Calculated properties

crystal  space group  theory  hole-band spin splitting [meV]  spin-orbit-induced spin splitting in the conduction band [meV]
C8H7ClO3  P21  r2SCAN + SOC  0.00  0.00